1. wurtzite GaN (P63mc), Ge on Ga's site next to interstitial N, charge +1, spin 1/2, about C1 symmetry: r²SCAN on HSE06 geometries sum of Ga atomic spin populations 0.04 electrons, sum of Ge atomic spin populations 0.02 electrons, sum of N atomic spin populations 0.93 electrons